First-principles data

compound  space group  method  width of hyperbolic range [eV]  mean interband ε2 from 800 to 2500 nm
Al₉Pd₂Y  I4₁/amd  r2SCAN  0.00  74
ZnRhCa₂  Amm2  r2SCAN  0.00  30
BiAl₂Ca₆  Immm  r2SCAN  0.00  25
Fe₆Ge₂Si  P6̄2m  r2SCAN  0.00  41
Ag₂PdCa₄  R3̄m  r2SCAN  0.00  44
Zr₂As  P6̄2m  r2SCAN  0.00  36
Al₃PdY  P2₁/m  r2SCAN  0.00  32
Sc3Mg2Hf2  Cmmm  r2SCAN  0.00  36
Al₂Zn₁₀La  Fmmm  r2SCAN  0.00  55
ordered YIn₂.₅Ga₀.₅  Pbam  r2SCAN  0.00  38
ZnAu₂Ta  P4/mmm  r2SCAN  0.00  24
Ce₂Si₇  Cmmm  r2SCAN  0.00  62